Calculated properties

At the DFT (LDA) level, CaLa2Zn (space group Immm) (remark: doubtful: it includes the strain energy of another functional's geometry) shows a formation energy per atom of -0.1 eV/atom.
According to optB86b-vdW, MgHfIr2 (space group P4/mmm, tetragonal) (remark: doubtful: it includes the strain energy of another functional's geometry) has a formation energy per atom of -0.8 eV/atom.
At the DFT (LDA) level, Pt2Ag7 (space group P-62m, hexagonal) (remark: doubtful: it includes the strain energy of another functional's geometry) shows a formation energy per atom of 0.1 eV/atom.
According to DFT (LDA), Ta2CoIrGe2 (space group Pmc21) (remark: doubtful: it includes the strain energy of another functional's geometry) has a formation energy per atom of -0.5 eV/atom.
According to hybrid DFT (HSE06), Mg2Cd2S3Se (space group Cm, monoclinic) has a formation energy per atom of -1.2 eV/atom.
According to r2SCAN+D3(BJ), AgCuGeSe3 (space group Cc) (remark: doubtful: it includes the strain energy of another functional's geometry) has a formation energy per atom of -0.2 eV/atom.
At the DFT (r2SCAN) level, In2BiSe3S (space group C2/m, monoclinic) shows a formation energy per atom of -0.5 eV/atom.
According to r2SCAN+SOC, Au6Ag5Ge (space group Immm, orthorhombic) (remark: doubtful: it includes the strain energy of another functional's geometry) has a formation energy per atom of 0.0 eV/atom.
According to SCAN, Tl2HgBr4 (space group C2/m) (remark: doubtful: it includes the strain energy of another functional's geometry) has a formation energy per atom of -0.8 eV/atom.
According to PET-OMat-S (machine-learned potential), Zr3CN2 (space group P-6m2, hexagonal) has a formation energy per atom of -1.4 eV/atom.
According to DFT (r2SCAN), YAgSe2 (space group P2/m) has a formation energy per atom of -1.4 eV/atom.
According to DFT (PBEsol), Pd6InBi2 (space group P-62m, hexagonal) has a formation energy per atom of -0.3 eV/atom.
According to DFT (PBEsol), Pb2SnSTe2 (space group P-3m1, trigonal) has a formation energy per atom of -0.4 eV/atom.
According to BEEF-vdW, CeRh2B2C (space group I4/mmm) (remark: doubtful: it includes the strain energy of another functional's geometry) has a formation energy per atom of -0.6 eV/atom.
At the DFT (PBEsol) level, Ca2GdYLi4Pb4 (space group C2/m, monoclinic) shows a formation energy per atom of -0.5 eV/atom.
At the PBEsol+D3(BJ) level, Cd3ZnS3Te (space group R3m) (remark: doubtful: it includes the strain energy of another functional's geometry) shows a formation energy per atom of -0.5 eV/atom.